Ba-Pd-Al-Ga compound BaPdAlGa in No. 160; PBEsol; density of electronic states g(E) within roughly 0.2 eV on either side of the Fermi level: 0.755 states/eV per atom; average v_F: 3.767 10⁵ m/s
RuRh3Pt4 in P4/mmm; revTPSS; density of electronic states g(E) within roughly 0.2 eV on either side of the Fermi level: 1.209 states/eV per atom
V-Ru-Au-Zn compound VRuAuZn in No. 216; optB88-vdW; density of electronic states g(E) within roughly 0.2 eV on either side of the Fermi level: 1.073 states/eV per atom; average v_F: 2.394 10⁵ m/s; electron spin polarization in an energy window around E_F: 37.96 %; highest spin moment of any atom: 1.409 μ_B
Bi₂Ga₃InP₂ in No. 38; PBEsol; density of electronic states g(E) within roughly 0.2 eV on either side of the Fermi level: 0.107 states/eV per atom; Hill-averaged shear modulus G_H: 24.04 GPa; Young's modulus (Voigt–Reuss–Hill average): 62.74 GPa; Voigt-Reuss-Hill Poisson ratio ν_VRH: 0.305; speed of sound (longitudinal, polycrystalline): 3.712 km s⁻¹; v_t (polycrystal): 1.966 km s⁻¹
B2 ruthenium aluminide; PBEsol; density of electronic states g(E) within roughly 0.2 eV on either side of the Fermi level: 0.779 states/eV per atom; average v_F: 5.674 10⁵ m/s; unscreened plasma energy averaged over polarisation directions: 7.868 eV; (ρλ)_avg over directions: 5.541 10⁻¹⁶ Ω m²
Ni₃C (nickel carbide) in No. 167, -1% strain applied along the [112̄0] axis; PBEsol; density of electronic states g(E) within roughly 0.2 eV on either side of the Fermi level: 0.655 states/eV per atom; strain energy: 0.498 meV/atom; σ_uniaxial (tensile > 0): -1.685 GPa
Ru2Co2PtNi in P4/mmm; r2SCAN; density of electronic states g(E) within roughly 0.2 eV on either side of the Fermi level: 0.972 states/eV per atom; electron spin polarization in an energy window around E_F: 4.61 %; highest spin moment of any atom: 2.172 μ_B
Mn-Fe-Pd-Ga compound MnFePdGa in No. 216; HSE06; density of electronic states g(E) within roughly 0.2 eV on either side of the Fermi level: 0.853 states/eV per atom; electron spin polarization in an energy window around E_F: -68.89 %; highest spin moment of any atom: 4.193 μ_B
As₂BiSb in No. 160; PBEsol+D3; density of electronic states g(E) within roughly 0.2 eV on either side of the Fermi level: 0.238 states/eV per atom
PtS₃Se₃Ti₂ in No. 156, cell parameters taken from Sn₂PtS₃Se₃; rVV10; density of electronic states g(E) within roughly 0.2 eV on either side of the Fermi level: 0.350 states/eV per atom
Ti-Ir compound Ti₃Ir in No. 63; PBEsol; density of electronic states g(E) within roughly 0.2 eV on either side of the Fermi level: 0.979 states/eV per atom; Hill-averaged shear modulus G_H: 77.45 GPa; Young's modulus (Voigt–Reuss–Hill average): 202.7 GPa; Voigt-Reuss-Hill Poisson ratio ν_VRH: 0.309; speed of sound (longitudinal, polycrystalline): 5.519 km s⁻¹; v_t (polycrystal): 2.903 km s⁻¹
φ-AgIn₂ in No. 140; r2SCAN+SOC; density of electronic states g(E) within roughly 0.2 eV on either side of the Fermi level: 0.379 states/eV per atom